Calculated properties

compound & case & theory & remark & quadrupole coupling C_Q of ⁷¹Ga [MHz] & field-gradient asymmetry η \\
\hline
non-crystalline InGaZnO$_{4}$ formed by cooling at 270 kelvin per picosecond & Ga atom (with a share of the trapped electrons; neighbours O at 1.89, 1.90, 1.95 and 2.19 Å; nearest metal Zn at 2.60 Å; 3.64 Å from the defect) at an O vacancy holding one H (charge -1; as H on metal; the missing O was bonded to 2 In and 2 Zn; nearest metals Zn at 1.8 Å, In at 2.1 Å, Zn at 2.1 Å, In at 2.4 Å and Ga at 3.3 Å) & HSE06 on r2SCAN geometries & such values missed their lab check; a learned potential made the glass; it may ionize in a larger cell; metals trap two of the electrons, and in HSE06 such forms are almost never as stable as charge +1 & 18.5 & 0.58 \\